Calculated properties

monoclinic In5AlNP5 [Cm, #8], neutral vacancy on the In sublattice (V_In) (site 1 of 5), relative to the pure elements, supercell of 24 atoms by r2SCAN → defect formation energy 4.40 eV
TiVMoCo [F-43m] by PBEsol → lowest optical-branch frequency at the BZ center (negative for an imaginary mode) 221.3 1/cm
monoclinic Ti2V3C4(001) [C2/m, #12], 19.0 Å slab by PBEsol → electronic density of states near the Fermi level (within about 0.2 eV) 0.561 states/eV per atom
hexagonal Ni3In, Y at the In position (Y_In), on 1 of 6 sublattice sites by r2SCAN (remark: doubtful: it includes the strain energy of another functional's geometry) → substitution energy E_sub -0.42 eV
hexagonal BaMg6Zn4 [P-6m2, #187], Cu at the Zn position (Cu_Zn) (8-fold site), on 1 of 12 sublattice sites by r2SCAN → lattice parameter a 7.793 Å, c-axis length 4.544 Å, doped-site bond distance d_avg, averaged over the 8 nearest neighbours 2.745 Å, relative change in mean atomic volume -0.507 %
trigonal YIr2O6 [P-31m, #162] by HSE12s (remark: not the ground state) → magnetization M 0.33 μB/atom
tetragonal In4NPAs2 [P-42m, #111], Si at the As position (Si_As), on 1 of 8 sublattice sites by PBEsol → substitution energy E_sub 1.41 eV
tetragonal BaPd4BiP2 [P4/mmm, #123] by HSE06 → electronic density of states near the Fermi level (within about 0.4 eV) 0.468 states/eV per atom
Fe3Sn, (10-10) thin film, around 9 angstroms thick, outermost tin swapped out for lead by HSE03 (remark: doubtful) → E_vac − EF 4.26 eV
tetragonal Ba3Zr2O6 [I4/mmm, #139], neutral vacancy on the Ba sublattice (V_Ba) (8-fold site), 33 atoms per supercell by r2SCAN → average outward breathing displacement of the defect's nearest neighbours 0.084 Å, displacement d_max of the most displaced host atom 0.085 Å
monoclinic LaPt3B [Pm, #6], neutral vacancy on the Pt sublattice (V_Pt) (12-fold site), relative to the pure elements, supercell of 30 atoms by r2SCAN+SOC (remark: doubtful: it includes the strain energy of another functional's geometry) → defect formation energy 2.22 eV
orthorhombic TaNbNi2Pt2 [Pmm2, #25] by MS-PBEl → electronic density of states near the Fermi level (within about 0.4 eV) 0.649 states/eV per atom